DFT results

Q: What does r²SCAN give for SnPb2SeTe2 (space group #44) (-1.6% biaxial strain in the (010) plane)?
A: The maximum distance from Sn to its first-shell neighbors is 3.197 Å and the ε_⊥ (normal to the (010) plane) is 0.228 %.

Q: What does PBE give for Sn3GeSi2N8 (space group #6) (+0.5% biaxial strain in the (100) plane)?
A: The maximum distance from Sn to its first-shell neighbors is 2.132 Å and the ε_⊥ (normal to the (100) plane) is -0.456 %.

Task: estimate the PBE result for Sn3SiGe4 (space group #8) (+1% biaxial strain in the (001) plane).
Answer: maximum distance from Sn to its first-shell neighbors 2.818 Å and ε_⊥ (normal to the (001) plane) -0.682 %

Q: What does r²SCAN give for SnCdGe2O7 (space group #5) (-2.4% biaxial strain in the (001) plane)?
A: The maximum distance from Sn to its first-shell neighbors is 2.092 Å and the ε_⊥ (normal to the (001) plane) is 2.484 %.

Task: estimate the PBE result for Ag4In2SnSb (space group Pmm2) (at 1.5 GPa).
Answer: maximum distance from Sn to its first-shell neighbors 3.326 Å and relative volume change -2.489 %

Task: estimate the PBE result for SnGe13 (space group #8) (-2% biaxial strain in the (010) plane).
Answer: maximum distance from Sn to its first-shell neighbors 2.622 Å and ε_⊥ (normal to the (010) plane) 1.097 %

Q: What does PBEsol give for Sn3GeSi8 (space group #8) (+2% uniaxial strain along [010])?
A: The maximum distance from Sn to its first-shell neighbors is 2.618 Å and the average lateral strain is -0.472 %.

Q: What does PBEsol give for Sn3Ge (space group #12) (-0.75% uniaxial strain along [100])?
A: The maximum distance from Sn to its first-shell neighbors is 3.119 Å and the average lateral strain is 0.264 %.

Q: What does PBE give for Sn3Ge3Si4 (space group Imm2) (+2.4% biaxial strain in the (100) plane)?
A: The maximum distance from Sn to its first-shell neighbors is 2.686 Å and the ε_⊥ (normal to the (100) plane) is -1.431 %.

Q: What does r²SCAN give for Si4CSn3 (space group #6) (+3% uniaxial strain along [010])?
A: The maximum distance from Sn to its first-shell neighbors is 2.759 Å and the average lateral strain is -0.874 %.

Q: What does PBEsol give for Sn4SSe2Te (space group #25) (+1% biaxial strain in the (001) plane)?
A: The maximum distance from Sn to its first-shell neighbors is 3.200 Å and the ε_⊥ (normal to the (001) plane) is -0.744 %.

Q: What does PBE give for SnSi3CGe3 (space group #8) (-1.5% uniaxial strain along [010])?
A: The maximum distance from Sn to its first-shell neighbors is 2.265 Å and the average lateral strain is 0.411 %.

Q: What does rVV10 give for SnO (space group Pmn21) (at 1 GPa)?
A: The maximum distance from Sn to its first-shell neighbors is 2.193 Å and the relative volume change is -4.738 %.

Task: estimate the r²SCAN result for SnSiGe2 (space group Pmm2) (-3% biaxial strain in the (010) plane).
Answer: maximum distance from Sn to its first-shell neighbors 2.566 Å and ε_⊥ (normal to the (010) plane) 1.847 %

Task: estimate the PBEsol result for SnMnLa2O6 (space group #12) (+2% uniaxial strain along [100]).
Answer: maximum distance from Sn to its first-shell neighbors 2.088 Å and average lateral strain -0.566 %

Q: What does rev-vdW-DF2 give for SnGe3Se2Te2 (space group #6) (-0.5% biaxial strain in the (001) plane)?
A: The maximum distance from Sn to its first-shell neighbors is 2.829 Å and the ε_⊥ (normal to the (001) plane) is 0.385 %.